GaPOS3 (P1)
functional: GGA-PBEsol
static dielectric constant: 7.9

orthorhombic RbKBr₂F₂ (Cmcm), (100) biaxial strain, ε = +3%
functional: r²SCAN
lattice constant a: 5.481 Å
lattice constant b: 20.10 Å
lattice constant c: 5.756 Å
density: 3.377 g/cm³
mean distance to the nearest neighbour: 2.544 Å
shortest distance from F to its first shell of neighbours: 2.478 Å

monoclinic Au₃CuAg₂ (C2/m)
functional: r²SCAN
density of states within about 0.2 eV of the Fermi level: 0.256 states/eV per atom

tetragonal MgGa₂Ge₂ (I4/mmm)
functional: MACE-MPA-0 (machine-learned potential)
remark: without LO-TO splitting
highest zone-center phonon: 210 cm-1

orthorhombic NbVO₅ (Ama2), (001) biaxial strain, ε = +1.2%
functional: r²SCAN
theoretical smallest direct gap: 2.469 eV

Hf3TaC4 (Pmmm)
functional: LAK
remark: doubtful: it includes the strain energy of another functional's geometry
formation energy: -1.01 eV/atom

rhombohedral Li₂TlPBr₆ (R-3)
functional: LDA
electron effective mass: 0.53 m_e

rhombohedral MgCd₃ZnTe₅ (R3m)
functional: r²SCAN0
theoretical band gap: 2.73 eV

monoclinic PdSnTe₄ (C2/m)
functional: rev-vdW-DF2
lowest optical phonon at the zone centre (negative if imaginary): 50.47 cm⁻¹

orthorhombic BaSrMg₂SiGe (Imm2)
functional: r²SCAN
formation energy: -0.55 eV/atom

rhombohedral In₄Al₃As₂Bi₅ (R3m), same cell size and shape as In₄Al₃As₂Sb₅
functional: HSE
theoretical band gap: 0.00 eV

tetragonal Rh₂CuInB (P4/mmm)
functional: MACE-MPA-0 (machine-learned potential)
elastic constant C44: 28.55 GPa
Poisson's ratio (Hill average): 0.352
longitudinal speed of sound in a polycrystal: 5.147 km/s
transverse speed of sound in a polycrystal: 2.461 km/s
elastic Debye temperature: 343.8 K

orthorhombic ZrMn₂Ti₃Nb₃Au₃ (Cmm2)
functional: PET-OMat-S (machine-learned potential)
bulk modulus: 126 GPa

Ca2OS (R-3m)
functional: r²SCAN
volume: 18.2 Å³/atom

tetragonal LiBaScSb₂ (I-4m2)
functional: MACE-MPA-0 (machine-learned potential)
formation energy: -0.88 eV/atom

rhombohedral barium titanium oxide, under 16 GPa pressure
functional: GW (G₀W₀@PBE)
theoretical smallest direct gap: 3.361 eV
experimental value: BaTiO3 (tetragonal, P4mm) at ambient pressure: smallest direct gap 3.13 eV (single crystal, 298 K, from k^2 extrapolation, optical absorption edge)